Zr_1 on Cu(111) by RPBE (remark: the same calculation in r2SCAN+rVV10 missed its lab check on metal adatoms; functionals disagree on its spin) → adsorption energy relative to the free atom (negative = bound) -3.547 eV
gas-phase protolysis ScCp2Cl + CH3OH → Sc(CH3O)Cp2 + HCl by PBE0-D3(BJ)//ωB97X-D3(BJ) (remark: the same calculation in ωB97M-V missed its lab check on transition metals' reaction enthalpies) → H(products) − H(reactants) at 298 K 56.0 kJ mol⁻¹